With r2SCAN, we obtain for GaPd4Sr2Zn3 (P-4m2) a states at the Fermi level of 0.41 per eV per atom.

With r2SCAN, we obtain for Ge2Ni5Rh (Pbam) a states at the Fermi level of 0.54 per eV per atom.

With r2SCAN+rVV10, we obtain for Bi2CHf2 (R-3m) a states at the Fermi level of 0.32 per eV per atom.

With r2SCAN, we obtain for IrRh5Sc2 (Pbam) a states at the Fermi level of 0.88 per eV per atom.